Simulation summary

Compound & Space group & System & Method & Remark & Result \\
\hline
GaAlAs2 (P-4m2) with Cd on 12.5% of the Ga sites (1.4×10²¹ cm⁻³) & - & ordered alloy, periodic array of neutral dopants, at the undoped r2SCAN lattice, no spin-orbit coupling & TASK on r2SCAN geometries & not checked against measurements & shift of the valence band maximum on doping, referenced to the host atomic cores 0.188 eV; Bloch character retained by the valence band edge 89 %; cadmium character of the valence band edge 5.3 %; doping-induced conduction band edge shift (aligned at the host cores) 0.207 eV; retained spectral weight at the conduction band minimum (CBM) 90 %; projection of the CBM state onto Cd 2.5 % \\
bare Ru(0001) & - & band of the antisymmetric deformation of CH3 bonded to C (4 modes per cell) at the reacting site after the step ZnEt* → Zn* + Et* (earlier: ZnEt2 dissociates at its bond to Et), 1.0 nm² cell & rev-vdW-DF2 & not checked against measurements; the product may have lower forms & infrared band strength per cell for out-of-plane polarisation 3.5 km/mol \\
SiO$_2$ on Si$_{0.5}$Ge$_{0.5}$(001) biaxially strained to the Si lattice constant & - & O atom (bonded to 2 Si at 1.63 to 1.65 Å with an angle of 132°; 3.3 Å from the defect's centre; 1.8 Å into the amorphous SiO2 from the interface) at an O vacancy (charge 0; 0.4 Å into the Si0.5Ge0.5 from the interface) in a stack & r2SCAN ΔSCF on HSE06 geometries & atoms' shifts narrowly missed their lab check; one small model of the interface; the alloy is an ordered stand-in & O 1s core-electron binding energy shift (ΔCEBE), zeroed at the interior average of the amorphous SiO$_2$ film without the defect -0.78 eV \\
MoSSe/MoSSe bilayer (AbA BcB, bottom layer Se-Mo-S, top layer S-Mo-Se, both read upward) & - & ε$_{xx}$ = ε$_{yy}$ = +2%, atomic planes listed from the bottom, A/B/C for anions and a/b/c for cations & optB86b-vdW & not checked against measurements & dipole potential step (upper vacuum relative to lower vacuum) -76.7 mV; frequency of the shearing vibration between rigid layers 20.2 cm-1; interlayer breathing mode frequency in the rigid-layer approximation 33.6 cm-1; K-point splitting of the top two valence bands 80 meV; avg. ESP at upper-layer atoms minus avg. ESP at lower-layer atoms -75.4 mV \\
amorphous In-Ga-O with In:Ga = 2:1 & - & Ga atom (neighbours O at 1.91, 1.91, 1.91 and 2.12 Å; H at 1.67 Å; nearest metal In at 3.13 Å; 1.67 Å from the defect) at an O vacancy holding two H (charge 0; as two H on metals; the missing O was bonded to 1 In and 2 Ga; nearest metals Ga at 1.9 Å, Ga at 2.0 Å, In at 2.5 Å, In at 3.1 Å and In at 3.3 Å) & r2SCAN & such values missed their lab check; a learned potential made the glass; the sign means little, as η is near 1 & ⁷¹Ga quadrupole coupling constant (C_Q) -15.3 MHz; asymmetry parameter of the nuclear quadrupole interaction 0.95 \\
Al8SbAs7 & F-43m & Ir on Al's site, an ordered alloy, on the 16e site with 3 As + 1 Sb neighbours at a mean 2.49 Å, in the growth that favours it most, with chemical potentials relative to the elements of -1.58 eV for Ir and -0.53 eV for Al & r2SCAN with HSE06 band edges & not checked against measurements & defect formation energy with E$_F$ halfway between the VBM and CBM 3.74 eV \\
unpassivated NiO(100) surface & - & etch step SF4(g) → F (on 1 Ni) + SF3 (on 2 Ni and 1 O), with the surface's Ni-O parted (SF4 breaking its S-F bond), 1.38 nm² surface cell & rev-vdW-DF2//r2SCAN+rVV10 & not checked against measurements; no Hubbard U; the adsorbed state is a chemically bound adduct; the path starts from an adduct & binding energy of the reactant on the surface before reaction (negative if bound) -0.83 eV \\
amorphous In-Zn-O with In:Zn = 5:1 & - & O atom (of a hydroxyl; neighbours In at 2.18 Å (which has 6 O), In at 2.29 Å (6 O), In at 2.56 Å (6 O); H at 0.975 Å; 0.97 Å from the defect) at interstitial H (charge +1; as a hydroxyl; nearest metals Zn at 2.5 Å, In at 2.6 Å, In at 2.7 Å, In at 2.9 Å and In at 3.1 Å), spectral broadening 1 eV, measured ZnO peak used as the energy calibration standard & r2SCAN with half a core hole & not checked against measurements; a learned potential made the glass & maximum cross-section σ$_{max}$ of the 1st of 3 O K-edge absorption peaks 0.81 Mb; peak absorption cross section at the oxygen K edge (2nd peak out of 3) 1.48 Mb; absolute height of the 3rd of 3 oxygen K-edge absorption peaks 0.58 Mb \\
t-phase Hf$_{0.5}$Zr$_{0.5}$O$_2$ (space group P42/nmc) with 6.25 cation% Sc and 6.25 cation% P & - & no applied stress, one SQS realization with cell contents Hf$_{14}$Zr$_{14}$Sc$_2$P$_2$O$_{64}$ & r2SCAN & not checked against measurements; the tetragonal cell is distorted, and is tetragonal only on average; the cell is held, and may deform if free & direction-averaged optical permittivity 4.71 \\
tetragonal ordered Mg$_{0.5}$Zn$_{0.5}$Se & P-4m2, #115 & rhodium substitutional on magnesium (Rh$_{Mg}$), alloy with an ordered atomic arrangement & r2SCAN+rVV10 & - & shortest Rh–Se bond length, q = +2 2.41 Å; Δr(Rh) from the lattice site, q = +2 0.01 Å; shortest Rh–Se bond length, q = +1 2.45 Å; Δr(Rh) from the lattice site, q = +1 0.02 Å; shortest Rh–Se bond length, q = 0 2.52 Å; Δr(Rh) from the lattice site, q = 0 0.01 Å \\
MoF$_5$* → MoF$_4$* + F* on Mo(110) precovered with 14.3 Zn/nm² & - & surface cell area 1.12 nm² & harmonic transition-state theory on rev-vdW-DF2 & this method missed its lab check on clean surfaces' barriers; the barrier may be too high, as the path starts above the reactants' lowest state; may be too fast, as any rise to the separated fragments isn't counted & log10 of the forward rate coefficient in s⁻¹ at 200 °C 10.5; log10 of the forward rate coefficient in s⁻¹ at 300 °C 11.0; log10 of the forward rate coefficient in s⁻¹ at 400 °C 11.4; reactive sticking coefficient at 300 °C (log10) 0.0 \\
RuO2 & P42/mnm & F trapped at a vacancy of O, F next to 3 Ru and 1 O, including the vacancy's formation, F taken from HF with release of H2, removed O referred to the pure element & r2SCAN & not checked against measurements; run without spin, though r2SCAN would give the crystal moments & solution energy E$_{sol}$ excluding zero-point energy 2.07 eV; E$_{sol}$ (with ZPE) 2.02 eV \\
reaction SiCl* → Cl* + Si* on Si-terminated tetragonal WSi2(112) precovered with 14.5 Si per nm² & - & surface cell area 1.24 nm² & r2SCAN+rVV10//rev-vdW-DF2 & the same calculation in rev-vdW-DF2 missed its lab check on clean surfaces' barriers; the surface itself rearranges; the search may have missed a lower arrangement of the layer & activation energy of the reverse reaction from the separately adsorbed products 1.23 eV; ΔE$_a$,app (covered − clean), with gas-phase reference states 0.19 eV \\
bixbyite In2O3 & Ia-3 & N on O's site next to a vacancy of O, net spin 1 μB at charge +2 and 0 μB at charge +1, in a metastable form at charge +1 & HSE06 + one-dimensional multiphonon theory & one charge is never the lowest (negative U); depends on where the coupling is taken; such values missed their lab check badly, and real capture can be far faster & direct multiphonon electron capture cross-section at 300 K, charge state +2 2.7e-14 cm²; direct multiphonon electron capture cross-section at 150 K, charge state +2 3.6e-14 cm²; direct multiphonon electron capture cross-section at 450 K, charge state +2 2.3e-14 cm²; direct multiphonon rate coefficient for electron capture at T = 300 K into the defect with initial charge q = +2 6.8e-07 cm³/s; apparent activation energy for thermally activated electron capture, from σ$_n$(T) near 300 K, capture at charge +2 -0.01 eV \\
the gas-phase protolysis SiBr4 + PH3 → PH2SiBr3 + HBr & - & - & ωB97M-V//ωB97X-D3(BJ) & - & Eckart tunneling correction factor for the highest transition state at 100 °C 1.6; Eckart tunneling correction factor for the highest transition state at 200 °C 1.3; Eckart tunneling correction factor for the highest transition state at 300 °C 1.2; Eckart tunneling correction factor for the highest transition state at 400 °C 1.2 \\
monoclinic HfO2(010) between Mo(110) electrodes with 5.6 more O per nm² & - & Hf atom (bonded to 5 O at 1.99 to 2.41 Å and 1 Mo at 3.44 Å; 2.0 Å from the defect's centre; 2.6 Å into the monoclinic HfO2(010) from the electrode's outer plane) at an O vacancy (1.7 Å into the monoclinic HfO2(010) from the electrode's outer plane) in a stack & PBEsol ΔSCF on r2SCAN geometries & atoms' shifts narrowly missed their lab check; one small model of the interface; a final state screened by an electron from the metal, up to 1 eV under the poorly screened one; the shift's zero is unsure by a few tenths of an eV; the frozen core made Hf's shifts 21% too large in test molecules & binding-energy shift of the Hf 4f photoelectron line from its mean position in defect-free m-HfO$_2$(010) at 3–5.5 Å from the metal -0.70 eV; frozen-orbital (initial-state) contribution to the Hf 4f BE shift relative to the mean line of defect-free monoclinic HfO$_2$(010) at 3–5.5 Å from the metal 0.01 eV; final-state relaxation contribution to the Hf 4f binding energy shift relative to the average for atoms 3 to 5.5 Å from the metal in pristine monoclinic HfO$_2$(010) -0.71 eV \\
gas-phase ion-pair formation e⁻ + SbH2(OSiMe3) → SbH(OSiMe3)⁺ + H⁻ + e⁻ & - & - & PBE0-D3(BJ)//ωB97X-D3(BJ) & not checked against measurements & thermochemical threshold E$_{th}$(0 K) 9.56 eV \\
alpha-gallium(III) nitride & - & pair made of a vacancy on the gallium sublattice and a tin substitutional on gallium (V$_{Ga}$–Sn$_{Ga}$), ground-state configuration in each charge state & r2SCAN & not checked against measurements & lowest principal value of the elastic dipole tensor for q = -2, E$_F$ = E$_{VBM}$ (positive = expansive) 8.9 eV; second-largest principal value of the elastic dipole tensor P$_{ij}$ at q = -2 with the Fermi level at the valence band edge (positive sign for expansion) 10.3 eV; largest eigenvalue of the defect force-dipole tensor at charge -2, with the Fermi level at the valence band edge (positive when the defect expands the lattice) 11.8 eV \\
sphalerite zinc(II) selenide & - & copper substitutional on zinc (Cu$_{Zn}$), net spin moment: 1 μB for charge 0, 0 μB for charge -1 & HISS & such values missed their lab check & vertical luminescence energy for conduction-band electron capture, initial defect charge 0 1.91 eV; vertical absorption energy for exciting an electron from the defect at charge -1 to the conduction band 2.36 eV; vertical PL energy, valence band hole captured by the defect at q = -1 0.50 eV; vertical photoionization energy for hole emission from charge state 0 0.95 eV \\
bare tetragonal SrTiO3(001), SrO-ended & - & ordered monolayer of the amine C4H11N (R-NH2 → RNH2*, R = butyl), coverage 3.3 molecules nm⁻², 1 per surface cell & rev-vdW-DF2 & - & total number of gauche linkages in the tails 0 per cell; ⟨N$_{bonds}$⟩ (molecule–surface) 1 per molecule; distance from the adsorbed molecule's N to the surface Sr it is bonded to 2.74 Å \\
Cl dopant at the O site of amorphous Ga-Zn-O with cation ratio Ga:Zn = 1:1 & - & E$_F$ − E$_{CBM}$ = 0, vs. ½Cl$_2$ and ½O$_2$ & DD-PBE0 & a learned potential made the glass; not checked against measurements; some of its traps are shallow in r2SCAN, and may ionise in a larger cell & std. dev. of formation energy over sites, q = -1 0.44 eV \\
monoclinic ZrO2 & P21/c & La on Zr's site next to Sc on Zr's site, charge -1, spin 1/2, about C1 symmetry, nucleus: O with 1 Sc at 2.04 Å, 1 Zr at 2.09 Å, 1 O at 2.12 Å and 1 La at 2.37 Å, with the most spin & r2SCAN on HSE06 geometries & this charge is never the stable one & ¹⁷O quadrupolar coupling constant C$_Q$ -7.53 MHz; spin-up minus spin-down electron count in the atom's Voronoi cell 0.465 electrons \\
orthorhombic Lu$_2$Ni$_2$Al & Immm, #71 & - & HSE06 & not checked against measurements & ρλ along the a axis at constant λ 9.24 ×10⁻¹⁶ Ω m²; resistivity–mean free path product for transport along b, constant-λ approximation 30.8 ×10⁻¹⁶ Ω m²; resistivity–mean free path product for transport along c, constant-λ approximation 13.4 ×10⁻¹⁶ Ω m²; ρλ averaged over directions at constant λ 13.9 ×10⁻¹⁶ Ω m² \\
bare WC(0001), ending in W & - & ordered monolayer of the thiol C8H18S (R-SH → RS* + ½ H2, R = octyl), coverage 3.9 molecules nm⁻², 2 per surface cell & BEEF-vdW on rev-vdW-DF2 geometries & this kind of calculation missed its lab check; such changes were mostly too negative & work function difference (coated minus uncoated) -2.10 eV \\
16-formula-unit rock-salt MgO supercell with 2 Sc_Mg and 1 V_Mg & - & lowest arrangement found, stress-free, space group Fmm2, pseudocubic axes a ≤ b ≤ c & PBEsol & not checked against measurements & length of lattice vector a 4.233 Å; unit-cell dimension b 4.233 Å; unit-cell dimension c 4.265 Å; V/f.u. 19.11 Å³ \\
CoSi$_2$(111) with an Si-Co-Si surface trilayer, originally bare, with an adsorbed O density of 8.2 atoms nm⁻² & - & 1.10 nm² surface cell & r2SCAN+rVV10 & a rebuilt layer, which a real surface needn't reach & E$_{vac}$ − E$_F$ 5.42 eV; work function change relative to the unmodified surface 0.09 eV \\
Lu + Lu system (two neutral atoms in free space) & - & collision: head-on, energy: CM frame, electronic state: lowest found & scalar-relativistic Hartree-Fock & not checked against measurements & classical turning point at 1 eV 2.402 Å; classical turning point at 3 eV 2.165 Å; classical turning point at 10 eV 1.820 Å; classical turning point at 30 eV 1.511 Å; classical turning point at 100 eV 1.208 Å; classical turning point at 300 eV 0.970 Å \\
aqueous cleavage of the Si-O bond of Si(OH)-O at a corner of the cube Si8O12, whose other corners bear H (a cluster model of SiO2) by HF with H3O⁺ & - & 3 more waters included explicitly, 1 mol dm⁻³ etchant with its components already associated, proceeds associatively & ωB97M-V/SMD//B3LYP-D4 & this method missed its lab check & relative Gibbs energy of the pre-reactive complex (25 °C, separated reactants as zero) 31.6 kJ mol⁻¹; activation free energy ΔG‡ from the isolated reactants to TS1 at 25 °C (H transfer with formation of the Si-F bond) 71.5 kJ mol⁻¹; Gibbs free energy of the intermediate (adduct) relative to the separated reactants at 25 °C 64.7 kJ mol⁻¹; ΔG(separated reactants → product complex) at 25 °C 9.9 kJ mol⁻¹ \\
hydroxylated (001) surface of monoclinic HfO$_2$ with 7.6 bridging OH groups per nm² & - & band of the skeletal bend at Si bonded to three C and O (mixed with the rock of CH3 bonded to Si; one mode per cell) at the reacting site after the step O-H* + SiMe3(NMe2) → O-SiMe3* + HNMe2, cell area 1.1 nm² & r2SCAN+rVV10 & such values missed their lab check in r2SCAN+rVV10; the product may have lower forms; less sure, as it couples to atoms that were held & harmonic frequency 312 cm-1; ν̃_harm with H replaced by ²H 282 cm-1 \\
substitutional Nb on the Ta site in amorphous Ta$_{40}$W$_{35}$Si$_{25}$ & - & site-averaged & r2SCAN & not checked against measurements; a learned potential made the glass; only 2 sites gave a value & ΔE$_{sub}$, reference: bulk Nb, bulk Ta -0.05 eV \\
aqueous reaction [As(C$_2$O$_4$)(OH)$_4$]⁻ + C$_2$H$_2$O$_4$ → [As(C$_2$O$_4$)$_2$(OH)$_2$]⁻ + 2 H$_2$O & - & ligand, in any protonation state: oxalate & ωB97M-V/SMD//B3LYP-D4 with 12 explicit outer waters & not checked against measurements, and ωB97M-V/SMD's mean absolute error on binding constants is 2.5 log units & log K value for the reaction at 25 °C -0.9; standard molar Gibbs energy of reaction at 25 °C 5.2 kJ mol⁻¹ \\
gaseous ZrMe & - & name: methylzirconium & binary-encounter-Bethe (BEB) theory on G0W0 levels//ωB97X-D3(BJ) & not checked against measurements; a ground state's spin is unsure & Maxwellian electron-impact ionization rate coefficient at T$_e$ = 2 eV 3.1e-15 m³/s; Maxwellian electron-impact ionization rate coefficient at T$_e$ = 3 eV 1.2e-14 m³/s; Maxwellian electron-impact ionization rate coefficient at T$_e$ = 5 eV 4.1e-14 m³/s; Maxwellian electron-impact ionization rate coefficient at T$_e$ = 10 eV 1.3e-13 m³/s \\